Crystal & Case & Functional & Remark & Energy of the transition state relative to the gas-phase reactant [eV] \\
\hline
loss of one H atom from adsorbed (CH$_{3}$)$_{3}$CNH$_{2}$ to the Rh(111) surface, leaving CH$_{3}$C(CH$_{2}$)(CH$_{3}$)NH$_{2}$* and H*, at a chlorine precoverage of 6.0 atoms per nm² & A = 1.01 nm² & rev-vdW-DF2 & this method missed its lab check on clean surfaces' barriers; the barrier may be too high, as the path starts above the reactants' lowest state; any barrier to entering the layer is left out & -0.42 \\
reaction Al(C2H5)2(EtCp)* → Al(C2H5)(EtCp)* + C2H5* on Al-terminated NiAl(100) & - & rev-vdW-DF2 & this method missed its lab check & -2.36 \\
elementary step Mo(CO)6* → Mo(CO)5* + CO* on Mo(321) at an O precoverage of 10.8 nm⁻² & lateral cell area: 1.67 nm² & rev-vdW-DF2 & this method missed its lab check on clean surfaces' barriers; the layer rearranges into a higher form than its reference, and a lower one may exist; any barrier to entering the layer is left out & -0.29 \\
the reaction Ir(CH2CHCH2)3* → Ir(CH2CHCH2)2(CH2CHCH)* + H* on Ir(111) precovered with 7.4 O per nm² & 1.61 nm² cell & r²SCAN+rVV10//rev-vdW-DF2 & the same calculation in rev-vdW-DF2 missed its lab check on clean surfaces' barriers; the barrier may be too low, as DFT didn't follow the whole path; any barrier to entering the layer is left out & -0.74 \\
dissociation of adsorbed AlCl3 into adsorbed AlCl2 and Cl on the F-covered, Al-terminated Al3Ti(110) surface (15.0 F nm⁻²) & lateral cell area: 1.4 nm² & RPBE//rev-vdW-DF2 & the saddle has no imaginary mode on a rigid slab; the surface itself rearranges; counts from the reactant's rearranged layer; may include a further rebuilding of the surface; any barrier to entering the layer is left out & 0.12 \\
surface reaction SiH$_{3}$N(CH$_{3}$)$_{2}$(ad) → SiH$_{2}$N(CH$_{3}$)$_{2}$(ad) + H(ad) on the Si termination of C54-TiSi$_{2}$(111) in the presence of 8.8 preadsorbed Br atoms per nm² & A = 1.36 nm² & optB88-vdW//rev-vdW-DF2 & the same calculation in rev-vdW-DF2 missed its lab check on clean surfaces' barriers; the layer has a lower arrangement that the search missed; the surface itself rearranges; the search may have missed a lower arrangement of the layer; may include a further rebuilding of the surface; the layer is metastable & 0.86 \\
reaction Al(CH3CH(CH2)CH3)3* → Al(CH3CH(CH2)CH3)2* + CH3CH(CH2)CH3* on Al-terminated θ-CuAl2(001) precovered with 7.1 Cl per nm² & A = 1.83 nm² & optB88-vdW//rev-vdW-DF2 & the same calculation in rev-vdW-DF2 missed its lab check on clean surfaces' barriers; the surface itself rearranges; the layer rearranges into a higher form than its reference, and a lower one may exist; any barrier to entering the layer is left out & -0.43 \\
RuCl2(CO)3(ads) → RuCl2(CO)2(ads) + CO(ads) on the Al-terminated (100) surface of RuAl at a C2H5 precoverage of 3.7 nm⁻² & lateral cell area: 1.07 nm² & rev-vdW-DF2 & this method missed its lab check on clean surfaces' barriers & -2.61 \\